{"compound": "TiNbC2", "space_group": "R-3m", "system": "N_C center, substitution level 1/14", "method": "DFT (LDA)", "density of states within about 0.4 eV of the Fermi level [states/eV per atom]": 0.333}
{"compound": "BaSrIrO4", "space_group": "I4mm", "method": "DFT (LDA)", "remark": "doubtful", "density of states within about 0.4 eV of the Fermi level [states/eV per atom]": 0.433}
{"compound": "Ga", "space_group": "Cmce", "system": "Hg_Ga center, substitution level 1/32", "method": "DFT-PBE", "density of states within about 0.4 eV of the Fermi level [states/eV per atom]": 0.253}
{"compound": "Li2ScTa", "space_group": "Pmm2", "method": "DFT-r2SCAN", "density of states within about 0.4 eV of the Fermi level [states/eV per atom]": 0.703}
{"compound": "TaMoS4", "space_group": "P-6m2", "system": "Cl_S center (next to 3 Mo), Cl doping level: 25%", "method": "DFT-PBE", "density of states within about 0.4 eV of the Fermi level [states/eV per atom]": 0.707}
{"compound": "HfZr2AlC4", "space_group": "Pmmm", "system": "Zr_Hf^× center, supercell of 32 atoms", "method": "rSCAN", "density of states within about 0.4 eV of the Fermi level [states/eV per atom]": 0.363}
{"compound": "HfZr3N4", "space_group": "C2/m", "system": "neutral Zr vacancy (site 1 of 3), 32-atom cell", "method": "DFT-r2SCAN", "density of states within about 0.4 eV of the Fermi level [states/eV per atom]": 0.237}
{"compound": "Ti3Ta3C4Si2", "space_group": "P3m1", "method": "DFT-PBE", "density of states within about 0.4 eV of the Fermi level [states/eV per atom]": 0.368}
{"compound": "Fe3NiAs2", "space_group": "Pmn21", "method": "DFT-PBEsol", "density of states within about 0.4 eV of the Fermi level [states/eV per atom]": 0.883, "spin polarisation near the Fermi level [%]": -44.66, "largest spin moment on one atom [μB]": 1.779}
{"compound": "BaPt5", "space_group": "P6/mmm", "method": "vdW-DF", "remark": "doubtful: the average over energy may be far from the value at the Fermi level itself, and can even change the other way", "density of states within about 0.4 eV of the Fermi level [states/eV per atom]": 0.736}
{"compound": "LaTi2BiO6", "space_group": "R32", "system": "N_O center (3-fold site), substitution level 1/18", "method": "DFT-r2SCAN", "density of states within about 0.4 eV of the Fermi level [states/eV per atom]": 0.435}
{"compound": "ordered W0.5Mo0.5Ge0.25Si1.75", "space_group": "Pm", "method": "DFT-PBE", "density of states within about 0.4 eV of the Fermi level [states/eV per atom]": 0.135}
{"compound": "MgAl", "space_group": "P2/m", "system": "Li_Mg center (13-fold site), Li doping level: 8.33%", "method": "DFT-PBEsol", "density of states within about 0.4 eV of the Fermi level [states/eV per atom]": 0.400}
{"compound": "SnGe", "space_group": "P63mc", "method": "DFT-r2SCAN", "density of states within about 0.4 eV of the Fermi level [states/eV per atom]": 0.043}
{"compound": "GeSi5C5Sn", "space_group": "P3m1", "system": "Ga_Si center (site 1 of 5), substitution level 1/15", "method": "GFN1-xTB (tight binding)", "density of states within about 0.4 eV of the Fermi level [states/eV per atom]": 0.035}
{"compound": "TiCuAl4", "space_group": "P4/nmm", "system": "vanadium atom occupying a Ti lattice site, substitution level 1/4", "method": "DFT (LDA)", "density of states within about 0.4 eV of the Fermi level [states/eV per atom]": 0.685, "net spin moment of the cell [μB]": 0.004, "largest spin moment on one atom [μB]": 0.007}
{"compound": "MnP-type PdGe(010) surface", "system": "thickness t = 3.5 Å", "method": "optB86b-vdW", "density of states within about 0.4 eV of the Fermi level [states/eV per atom]": 0.574}
{"compound": "Zr5Ge3", "space_group": "P63/mcm", "system": "Sn_Ge center, Sn doping level: 16.7%", "method": "PW91", "density of states within about 0.4 eV of the Fermi level [states/eV per atom]": 0.529}
{"compound": "NbSi2C3", "space_group": "P3m1", "system": "Y substituting for Nb, 11.1% Y", "method": "DFT-PBEsol", "density of states within about 0.4 eV of the Fermi level [states/eV per atom]": 0.309}
{"compound": "TaWC2", "space_group": "P-6m2", "method": "r2SCAN+rVV10", "density of states within about 0.4 eV of the Fermi level [states/eV per atom]": 0.482}
{"compound": "Mn2Fe4CoNi", "space_group": "P4mm", "method": "DFT-r2SCAN", "density of states within about 0.4 eV of the Fermi level [states/eV per atom]": 0.615, "spin polarisation near the Fermi level [%]": -52.42, "largest spin moment on one atom [μB]": 3.433, "energy of mixing from MnFe2Co and MnFe2Ni in the P4mm structure [meV/atom]": -7.632}
{"compound": "ordered In0.5Ga0.5P0.5Sb0.5", "space_group": "P3m1", "system": "Sn_Ga center, +2% biaxial strain in the (0001) plane (indexed on the ordered cell), 1 in 9", "method": "DFT-PBE", "density of states within about 0.4 eV of the Fermi level [states/eV per atom]": 0.207}
{"compound": "Si2CGe", "space_group": "P3m1", "system": "Vac_Si^× center (next to 4 Ge), supercell of 32 atoms", "method": "DFT-PBEsol", "remark": "doubtful", "density of states within about 0.4 eV of the Fermi level [states/eV per atom]": 0.168}
{"compound": "SrCuP", "space_group": "P63/mmc", "system": "Cu_P^× center, supercell of 24 atoms", "method": "DFT-r2SCAN", "remark": "doubtful", "density of states within about 0.4 eV of the Fermi level [states/eV per atom]": 0.210}
{"compound": "ordered Hf0.75Zr0.25N", "space_group": "P4/mmm", "system": "B_N center (next to 2 Hf and 4 Zr), substitution level 1/16", "method": "DFT-r2SCAN", "density of states within about 0.4 eV of the Fermi level [states/eV per atom]": 0.278}
{"compound": "Co2Cu3", "space_group": "R-3m", "system": "Ni substituting for Co, 25% Ni", "method": "DFT-PBE", "density of states within about 0.4 eV of the Fermi level [states/eV per atom]": 0.860, "spin polarisation near the Fermi level [%]": -51.45, "largest spin moment on one atom [μB]": 1.643}
{"compound": "ordered Ta0.5Nb0.5HfSi2", "space_group": "Pmmm", "method": "DFT-PBE", "density of states within about 0.4 eV of the Fermi level [states/eV per atom]": 0.501}
{"compound": "Th", "space_group": "Fm-3m", "method": "DFT-PBEsol", "density of states within about 0.4 eV of the Fermi level [states/eV per atom]": 1.360}
{"compound": "ordered Zr0.5Ti0.5GeSi", "space_group": "F222", "system": "Zr_Ti^× center, supercell of 36 atoms", "method": "DFT-PBE", "density of states within about 0.4 eV of the Fermi level [states/eV per atom]": 0.362}
{"compound": "HfNbZrTiO8", "space_group": "Pm", "method": "DFT-r2SCAN", "remark": "doubtful", "density of states within about 0.4 eV of the Fermi level [states/eV per atom]": 0.205, "spin polarisation near the Fermi level [%]": 95.67}
{"compound": "LaIrIn5", "space_group": "P4/mmm", "system": "Ir_In^× center (12-fold site), supercell of 28 atoms", "method": "optB88-vdW", "density of states within about 0.4 eV of the Fermi level [states/eV per atom]": 0.412}
{"compound": "ThSc3As4", "space_group": "Pm-3m", "system": "Sc_Th^× center, supercell of 32 atoms", "method": "DFT-PBEsol", "density of states within about 0.4 eV of the Fermi level [states/eV per atom]": 0.262}